compound  case  functional  remark  result
initially bare Si(100), with buckled dimers (p(2×2)), then modified (added H: 10.2 per nm²)  recoil ejection of SiH2 from the surface, kick along the outward normal to the group SiH2 as a whole, which has 2 Si-Si bonds to the surface and whose Si lies 1.27 Å below the highest atom, 1.18 nm² cell at 0 K  r²SCAN  this method missed its lab check on differences between elements' cohesive energies  rigid separation energy of neutral SiH2 from the surface (no atoms relaxed) 5.11 eV
rearranged form of amorphous SiO2 with OH  recoil ejection of H from the surface, 1.45 nm² slab at 0 K, outermost H launched along the outward normal, 1 bond to substrate O  PBEsol on r2SCAN geometries  not checked against measurements; a learned potential made the glass  neutral H removal energy at frozen geometry 5.74 eV
rearranged form of amorphous Si3N4 with NH2 and NH, then modified (added HCl: 5.2 per nm²)  recoil ejection of NH4 from the surface, kick along the outward normal to the group NH4 as a whole, which has no covalent bonds to the surface and whose N lies 1.01 Å below the highest atom, 1.16 nm² cell at 0 K  RPBE on r2SCAN geometries  not checked against measurements; it's an ion on the surface but leaves neutral, so this includes moving an electron; a learned potential made the glass  rigid separation energy of neutral NH4 from the surface (no atoms relaxed) 4.76 eV